First-principles data

PBEsol+D3 predicts that the (11-20) surface of HgSbP [P3m1] (5.8 Å film) (remark: doubtful: it includes the strain energy of another functional's geometry) has an E_surf of 0.85 J m-2.

r2SCAN predicts that a RuCoNi(010) slab [Pmm2] (12.5 Å slab) (remark: doubtful: it includes the strain energy of another functional's geometry) has an E_surf of 2.73 J m-2.

N12 gives a SrSn2Te3(010) slab [C2/m] (13.7 Å slab) an E_surf of 0.32 J m-2.

r²SCAN+rVV10 gives a Pt2NiCuAl6(010) slab [Cm] (6.2 Å slab) an E_surf of 1.75 J m-2.

r2SCAN gives a FeRhPd(100) slab [P4/nmm] (6.7 Å slab) (remark: doubtful: it includes the strain energy of another functional's geometry) an E_surf of 1.99 J m-2.

HSE06 predicts that the (10-10) surface of AuRhO2 [P63/mmc] (13.3 Å film) has an E_surf of 1.14 J m-2.

HSE06 predicts that a SrZn3(100) slab [C2/m] (10.6 Å slab) (remark: doubtful: it includes the strain energy of another functional's geometry) has an E_surf of 0.69 J m-2.

WC gives a FeCo5Ni2(100) slab [I4/mmm] (6.9 Å slab) (remark: doubtful: it includes the strain energy of another functional's geometry) an E_surf of 3.17 J m-2.

HSE06 gives a K2NaSbO4(100) slab [I-4] (6.1 Å slab) (remark: doubtful: it includes the strain energy of another functional's geometry) an E_surf of 0.29 J m-2.

r2SCAN gives a CoNiZn2(110) slab [Fm-3m] (6.0 Å slab) (remark: doubtful: it includes the strain energy of another functional's geometry) an E_surf of 1.57 J m-2.

HSE06 predicts that a LaIrSbO(100) slab [P4/nmm] (6.3 Å slab) (remark: doubtful: it includes the strain energy of another functional's geometry) has an E_surf of 1.11 J m-2.

PET-MAD-S 1.6 (machine-learned potential) predicts that the (100) surface of ZrRuAl [Cmcm] (6.1 Å film) has an E_surf of 2.22 J m-2.